Task: estimate the GGA-PBEsol result for YZr2Co2 [I4/mmm].
Answer: cell volume per atom 19 Å³ per atom

Q: What does LAK give for BaAuGe3 [I4mm]?
A: The density of electronic states g(E) within roughly 0.2 eV on either side of the Fermi level is 0.225 states/eV per atom.

Task: estimate the HISS result for Ta5WFe4 [P4/mmm] (under 3 GPa).
Answer: net spin moment 0.4 Bohr magnetons per atom

Q: What does GGA-PBEsol give for lithium niobate-type zinc metagermanate?
A: The cell volume per atom is 10 Å³ per atom.

Q: What does LDA give for TaCoAgAl [F-43m]?
A: The cell volume per atom is 14 Å³ per atom.

Q: What does GGA-PBEsol give for In2TeSe [Fmmm]?
A: The cell volume per atom is 29 Å³ per atom.

Q: What does GGA-PBEsol give for MgAg2SiS2Se2 [C2]?
A: The incompressibility is 61 GPa.

Task: estimate the PET-OMAD-S (machine-learned potential) result for Pb4SnSe5 [R-3m].
Answer: cell volume per atom 28 Å³ per atom